Simulation summary

tetragonal BaTiO3 [P4mm, tetragonal], vanadium substitutional on Ba / DFT (r2SCAN) (remark: the perfect host is probably unstable at 0 K) / distance from the V atom to its nearest neighbour, O (charge +3): 1.58 Å / displacement of the V atom from the lattice site (charge +3): 1.24 Å / distance from the V atom to its nearest neighbour, O (charge +1): 1.96 Å / displacement of the V atom from the lattice site (charge +1): 1.06 Å / distance from the V atom to its nearest neighbour, O (charge 0): 2.00 Å / displacement of the V atom from the lattice site (charge 0): 0.92 Å